Simulation summary

Y4AuHg (P4/mmm), on the lattice of Y4AuZn / DFT (PBEsol) / density of states within about 0.2 eV of the Fermi level 1.747 states/eV per atom / shear modulus (Hill average) 21.42 GPa / Young's modulus (Hill average) 57.92 GPa / elastic constant C11 90.84 GPa / elastic constant C12 57.93 GPa / elastic constant C13 58.64 GPa
Pt₃Co₂ (Cmmm, orthorhombic) / hybrid DFT (HSE06) / density of states within about 0.2 eV of the Fermi level 0.316 states/eV per atom / spin polarisation near the Fermi level -14.70 % / largest spin moment on one atom 2.505 μB
Si₅C₂Sn₃ (Cm, monoclinic), -1% uniaxial strain along [010] / DFT (PBEsol) / density of states within about 0.2 eV of the Fermi level 0.188 states/eV per atom
HgCoS2 (R-3m) / DFT (r2SCAN) / density of states within about 0.2 eV of the Fermi level 0.563 states/eV per atom / mean Fermi velocity 3.883 10⁵ m/s / shear modulus (Hill average) 20.67 GPa / Young's modulus (Hill average) 56.35 GPa / elastic constant C11 131.9 GPa / elastic constant C12 57.69 GPa